Formula  Symmetry  Theory  Result
Ru3NiGa4  R-3m  r2SCAN  calculated band gap 0.00 eV
ZnGd3O  R-3m  r2SCAN  formation energy -1.30 eV per atom